DFT results

ordered Mg<sub>0.5</sub>Zn<sub>0.5</sub>As (P2<sub>1</sub>/c); r2SCAN+rVV10; theoretical energy gap: 0.72 eV
PbSn3Nb4O12F4 (P1); r2SCAN+rVV10; density ρ: 6.00 g/cc; E<sub>compound</sub> − E<sub>competing</sub> phases: 13 meV per atom; cohesive energy (E<sub>coh</sub>): 5.86 eV atom⁻¹
V<sub>2</sub>CH<sub>2</sub> (P-3m1); r2SCAN; bulk elastic modulus: 227 GPa
As2 Se1 Sr4 (I-42d); r2SCAN; formation enthalpy: -1.66 eV atom⁻¹
Be1 S4 Zn3 (I-42m); HSE06; theoretical energy gap: 4.06 eV
LuY4Co4Al3 (Pmc21); r2SCAN; formation enthalpy: -0.24 eV atom⁻¹
Al3 O6 Rh1(10-1) (Pc); r2SCAN (remark: may be polar); surface energy: 1.80 J m⁻²
Be1 Mg2 Te4 Zn1 (I-42m); r2SCAN; volume per atom: 29.4 Å^3/atom
Ba6BiSc(BO3)6 (R-3); HSE06; theoretical energy gap: 5.26 eV
Zr5In2B8 (P-6m2); PBEsol; bulk elastic modulus: 176 GPa
Ca6In2O (Fm-3m); r2SCAN; bulk elastic modulus: 37 GPa
B1 Ni2(021) (Cmce), no spin; r2SCAN; surface energy: 2.63 J m⁻²